{"compound": "(110)-oriented ZnMoZrHf surface", "space_group": "P4mm", "system": "4.8 Å slab", "method": "HSE", "work function [eV]": 4.18}
{"compound": "Mg3Au2In", "space_group": "P4/mmm", "system": "(101) surface, 12.5 Å film", "method": "HSE", "work function [eV]": 3.92}
{"compound": "(010)-oriented Ga2In2La3 surface", "space_group": "C2/m", "system": "4.1 Å slab", "method": "BEEF-vdW", "work function [eV]": 2.81}
{"compound": "(110)-oriented Zn5AgSc4 surface", "space_group": "P4/mmm", "system": "4.6 Å slab", "method": "HSE", "work function [eV]": 3.81}
{"compound": "(001)-oriented CuTiB surface", "space_group": "Cmcm", "system": "7.5 Å slab", "method": "BLYP", "work function [eV]": 3.72}
{"compound": "(10-10)-oriented Zr3C2N surface", "space_group": "P-3m1", "system": "11.4 Å slab", "method": "GGA-PBEsol", "work function [eV]": 4.01}
{"compound": "(110)-oriented Pd3Mo2 surface", "space_group": "I4/mmm", "system": "3.8 Å slab", "method": "GGA-PBEsol", "work function [eV]": 4.69}
{"compound": "(100)-oriented Al2AuPtLa surface", "space_group": "P4/nmm", "system": "4.4 Å slab", "method": "HSE", "work function [eV]": 3.27}